Computed values

Task: estimate the RPBE//r²SCAN+rVV10 result for the etch step *TiF2 + *O + HF(g) + HF(g) → *TiF2-F + *O-H + HF(g) (HF splitting its H-F bond over TiF2 and O, with a second HF as the proton's relay) on fluorinated anatase TiO2(101), with 5.2 terminal F and 5.2 bridging F per nm² (simulation cell of 1.16 nm²) (remark: not checked against measurements).
Answer: co-adsorption energy of both molecules before reaction (negative if bound) -0.10 eV, reaction energy (from the separated reactants to the separated products) 1.00 eV, reaction energy (from the separated reactants to the adsorbed products, before desorption) 1.07 eV and desorption energy of the gaseous product -0.07 eV